Calculated properties

DD-PBE0 predicts that an O vacancy in amorphous In-Ga-Mg oxide (In:Ga:Mg = 1:1:1) (remark: a learned potential made the glass; not checked against measurements) has a standard deviation among sites of the lowest single-hop migration barrier of the vacancy, charge state +2 of 0.33 eV. r2SCAN on r2SCAN+rVV10 geometries gives an O atom (in C4FeO4; bonded to C; 2.7 Å above the adsorbate-free surface's top heavy atom; one of 2 alike) of the adsorbed product of the step Fe(CO)5 → Fe(CO)4* + CO on hydroxylated α-Al$_2$O$_3$(0001) surface with 15.3 bridging OH groups per nm² (θ = 0.73 nm⁻²) (remark: the product may have lower forms; less sure, as electrons probably drifted into a level that the hole pulls down) a Bader charge on O in the core-hole state, including the charge of the hole of -0.69 e and a Bader electrons gained by the adsorbate upon core-hole creation (overestimates the charge transfer) of 0.18. ωB97X-D3(BJ) predicts that the gas-phase protolysis Ni(Me-amd)2 + HCOOH → Ni(Me-amd)(HCOO) + HMe-amd (HMe-amd: N,N'-dimethylacetamidine, Me-amd: N,N'-dimethylacetamidinate) (remark: spin-contaminated) has a molar activation entropy from infinitely separated reactants along the singlet reaction path at 1 bar and 298 K of -177.3 J/(mol K) and a ΔZPVE from the separated reactants to the singlet TS of 3.2 kJ/mol. r²SCAN predicts that F bound to the N vacancy in tetragonal Ta$_4$N$_3$ [I4/mmm, No. 139] (most favorable of the nonequivalent N sites, F surrounded by 5 Ta and 4 N atoms) has a smallest ħω of the three localized F modes in a rigid host lattice of 35 meV, a second-lowest of the three local vibrational mode energies of F (host atoms fixed) of 35 meV and a highest vibrational mode energy ħω of F (host atoms fixed) of 63 meV. B2GP-PLYP-D3(BJ)//ωB97X-D3(BJ) predicts that the electron-induced heterolytic dissociation Co(CF$_3$)(CO)$_3$ → Co(CF$_3$)(CO)$_2$⁻ + CO⁺ in the gas phase (remark: not checked against measurements; the double hybrid and the other functionals disagree; a ground state's spin is unsure; spin-contaminated) has a thermochemical onset at 0 K of 14.64 eV. r2SCAN+rVV10 on rev-vdW-DF2 geometries gives an ordered monolayer of the thiol C11H24OS (R-SH → RS* + ½ H2, R = 11-hydroxyundecyl) on bare (110) surface of RuAl (molecular coverage 3.19 nm⁻², 2 per periodic cell) (remark: not checked against measurements; r2SCAN+rVV10's magnetism here may be an artefact) a per-molecule reaction energy ΔE$_r$ (from the uncoated surface and gaseous reactant, ΔE$_r$ < 0 favorable) of -3.19 eV and a bare-surface work function Φ$_0$ of 4.81 eV. r²SCAN predicts that Ar bound to a monovacancy in cubic tungsten (W) [Im$\bar{3}$m, No. 229] (Ar with 14 W in its coordination shell, energy to create the vacancy included, uptake from Ar gas) (remark: not checked against measurements) has a solution energy E$_{sol}$ excluding zero-point energy of 10.04 eV and an E$_{sol}$ (with ZPE) of 10.07 eV. dielectric-dependent range-separated hybrid r2SCAN gives Fe on Mo's site beside O on S's site in free-standing monolayer 2H-MoS$_2$ (remark: a charge is only barely stable; such values missed their lab check) a trap level E$_t$ − E$_v$ (-1/-2) of 2.71 eV, a trap depth E$_c$ − E$_t$ (-1/-2) of 0.04 eV and an ε(-1/-2) − E$_{vac}$ of -3.95 eV. rev-vdW-DF2 gives the band of the Hf-Cl stretch of Cl bonded to Hf (mixed with the In-O stretch of O bonded to Hf and two In; the higher in wavenumber of 2 such; one mode per cell) at the reacting site after the step HfCl4 → HfCl3* + Cl* on bare (111) surface of bixbyite In$_2$O$_3$ (1.8 nm² surface cell) (remark: the product may have lower forms) an average bond length for the stretching mode of 2.322 Å. RPBE ΔSCF on r2SCAN+rVV10 geometries gives an N atom (bonded to 2 C and Sn; one of 2 alike) of intact adsorbed Sn(NMe2)4 on bare C54-TiSi2(001) (coverage 0.64 per nm²) (remark: its lab check passed, but had no case like this; the thin slab distorts; the surface is metastable, as it has a lower form; partly dissociated, with a bond stretched by over 18%; at best metastable, as a reacted form is lower) a binding energy of the N 1s photoemission line (zero at the Fermi level, calibrated using one measured line) of 397.80 eV. transition-state theory on PBEsol with r2SCAN+rVV10's prefactor gives an isolated Cl adatom on the bare InAs(110) surface (remark: the same calculation in r2SCAN+rVV10 missed its lab check on barriers) a single-path hopping rate in the second most favourable direction at 25 °C of 0.15 s⁻¹, a single-path hopping rate in the second most favourable direction at 100 °C of 73 s⁻¹, a single-path hopping rate in the second most favourable direction at 250 °C of 83000 s⁻¹ and a single-path hopping rate in the second most favourable direction at 400 °C of 4.1e+06 s⁻¹. HISS gives the V_O + 2F defect close to the a-HfO$_2$/1L-WS$_2$ interface (at a depth of 1.1 Å in amorphous HfO$_2$ from interface 1) (remark: one site in one model; the defect moves or rebonds away from this site; a lower structure may be missing; not checked against measurements) a binding energy (positive if bound) relative to 2 free F atoms (Fermi level at the VBM of monolayer WS2) of 6.24 eV, a binding energy (positive if bound) relative to 2 free F atoms (Fermi level at mid-gap of monolayer WS2) of 8.39 eV and a binding energy (positive if bound) relative to 2 free F atoms (Fermi level at the CBM of monolayer WS2) of 10.55 eV. r2SCAN on HSE06 geometries gives a defect pair of a vacant O site and a Li-for-Ga substitution in β-gallium oxide (charge +1, spin 1/2, on the Ga site with 4 O at a mean 1.84 Å and the O site with 3 Ga at a mean 1.91 Å, about C1 symmetry, nucleus: Ga with 4 O at 1.83 to 1.89 Å, 1.89 Å from the atom with the most spin) (remark: the sign means little, as η is near 1) an e²qQ/h for ⁶⁹Ga of -22.2 MHz. rev-vdW-DF2 predicts that a 5-layer stack of BN in Ab Bc Cb Ac Ca stacking (bottom-up stacking notation, uppercase anions) (remark: not checked against measurements; this method probably binds layers somewhat too strongly) has a binding energy per pair of adjacent layers of 21.22 meV Å⁻². DD-PBE0 on HSE06 geometries gives Hf on Ge's site next to interstitial H in α-quartz GeO2 [P3121] (charge 0, spin 1/2, about C1 symmetry, nucleus: O with 2 Ge at 1.73 to 1.78 Å, 1.78 Å from the atom with the most spin) (remark: this charge is never the stable one) an isotropic hyperfine interaction with the oxygen-17 nucleus of -37.6 MHz, a uniaxial hyperfine constant b of the oxygen-17 nucleus (A∥ = a + 2b) of -4.04 MHz, a C$_Q$(¹⁷O) of -7.89 MHz and a spin-up minus spin-down electron count in the atom's Voronoi cell of 0.025 electrons. harmonic transition-state theory on rev-vdW-DF2 predicts that SiH$_2$I$_2$* → SiHI$_2$* + H* on Br-precovered, Si-terminated tetragonal MoSi$_2$(112) (6.5 Br/nm²) (supercell area of 1.24 nm²) (remark: this method missed its lab check on clean surfaces' barriers; the surface itself rearranges; the layer has a lower arrangement that the search missed; the layer rearranges into a higher form than its reference, and a lower one may exist) has a log10(k$_f$/s⁻¹) at 200 °C of -3.0, a log10(k$_f$/s⁻¹) at 300 °C of -0.2 and a log10(k$_f$/s⁻¹) at 400 °C of 1.7. r2SCAN on HSE06 geometries predicts that a defect pair of a Si-for-Zn substitution and a Cu-for-Zn substitution in B4 zinc oxide (charge +2, spin 1/2, about C1 symmetry, nucleus: Cu with 3 O at 1.88 to 1.89 Å, part of the defect and with the most spin) (remark: not checked against measurements) has a C$_Q$(⁶³Cu) of 56.5 MHz. harmonic transition-state theory on rev-vdW-DF2 gives the reaction Ni(iPr-amd)2* → Ni(iPr-amd)* + iPr-amd* on Al/Ni-terminated NiAl(110) precovered with 1.8 CH3CH(CH2)CH3 per nm² (1.64 nm² cell, iPr-amd: N,N'-diisopropylacetamidinate) (remark: this method missed its lab check on clean surfaces' barriers; the barrier may be far too high, as the path may not begin at the reactant's lowest pose; the surface itself rearranges; the layer rearranges into a higher form than its reference, and a lower one may exist; may be too fast, as any rise to the separated fragments isn't counted) a log10(k$_f$/s⁻¹) at 200 °C of -4.1, a log10(k$_f$/s⁻¹) at 300 °C of -1.2 and a log10(k$_f$/s⁻¹) at 400 °C of 0.9. LDA predicts that parallel bilayer GaSe with AbbA BccB stacking (strain: +4% biaxial, stacking order: bottom → top, anions: uppercase) (remark: not checked against measurements) has an interlayer spacing d (between the facing atomic planes) of 2.991 Å, a dipole potential step (upper vacuum relative to lower vacuum) of -18.3 mV, an interlayer shear mode of rigid layers of 16.0 cm⁻¹, an interlayer breathing frequency ω$_{LB}$ in the rigid-layer model of 26.6 cm⁻¹ and an atom-averaged electrostatic potential of the upper layer minus that of the lower layer of -22.3 mV. HISS gives a defect pair of an interstitial F atom and a Hf-for-Si substitution in quartz (silica) [P3$_2$21, No. 154] (spin-polarized, total moment 0 μB at charge state +1 and 1 μB at charge state 0, not the lowest-energy structure but a metastable one at charge state 0) (remark: it has rearranged away from the named sites; the same atoms are lower as another defect; this method missed its lab check) a trap level E$_t$ − E$_v$ (+1/0) of 1.47 eV and a trap depth E$_c$ − E$_t$ (+1/0) of 7.50 eV. r2SCAN+rVV10 gives a sodium adatom on copper (111) an adatom–Cu bond length (shortest) at the lowest-barrier diffusion transition state of 2.77 Å, a h$_{TS}$ of the easiest hop (zero at the clean surface's outermost atom) of 2.45 Å, a Bader charge at the saddle point of the lowest-barrier hop of 0.83 e and a magnitude of the adatom's Hirshfeld spin moment at the transition state of the lowest-barrier hop of 0.00 μ_B. LAK on r2SCAN geometries gives an O atom (neighbours Zn at 1.96 Å (which has 4 O), Zn at 2.13 Å (4 O), In at 2.17 Å (5 O), In at 2.30 Å (4 O); 2.91 Å from the defect) at an O vacancy with one H 2.4 Å away (charge 0; as H on metal; the missing O was bonded to 2 In and 2 Zn; the metals nearest to the vacant site are In at 1.8 Å, In at 2.0 Å, In at 2.5 Å, Zn at 2.5 Å and Zn at 2.8 Å) in non-crystalline In–Ga–Zn oxide with [In]:[Ga]:[Zn] = 5:1:6 (remark: a learned potential made the glass; it may ionize in a larger cell; this form is never the stable one in HSE06) a site-projected s spin magnetisation (PAW sphere) of 0.007 electrons and a spin-up minus spin-down p occupancy of the atom's PAW sphere of 0.051 electrons. a mean-field microkinetic model on rev-vdW-DF2 (worse than guessing on published processes) gives thermal Mo ALD on Mo(111) from cyclopentadienylmolybdenum dicarbonyl nitrosyl followed by HCOOH (doses: 10 Pa for 2 s then 100 Pa for 10 s, with 5 s purges) (remark: this model missed its lab check; the precursor already loosens a ligand as it lands; the model has no sink for the precursor's carbon, so any that stays limits growth; saturation is unsure, as dense layers rebuild the surface; self-limited growth, with solid MoC favoured) a net per-cycle Mo growth at 300 °C of 0.55 atoms/nm² and a net per-cycle Mo growth at 400 °C of 0.60 atoms/nm². harmonic transition-state theory on r2SCAN+rVV10//rev-vdW-DF2 predicts that the reaction CH3CH2I* → C2H5* + I* on Ru(0001) precovered with 1.9 (EtCp) per nm² (1.59 nm² cell) (remark: the same calculation in rev-vdW-DF2 missed its lab check on clean surfaces' barriers; further bonds break past the saddle) has a log10(k$_f$/s⁻¹) at 200 °C of 11.5, a log10(k$_f$/s⁻¹) at 300 °C of 11.8, a log10(k$_f$/s⁻¹) at 400 °C of 11.9 and a lg(k$_{rev}$/s⁻¹) at 300 °C, site-normalised, unit coverages of -1.9.